Simulation summary

PET-OMAD-S (machine-learned potential) predicts that HgZn3S2Te2 [P3m1] has a modulus of rigidity (Hill average) of 19.49 GPa, a VRH Young's modulus of 52.04 GPa, a C11 of 73.25 GPa, a C12 of 38.83 GPa, a C13 of 36.13 GPa and a C33 of 112.4 GPa.
GGA-PBE predicts that Ta2Cu [P4/mmm, tetragonal] has a heat of formation of 0.67 eV/atom.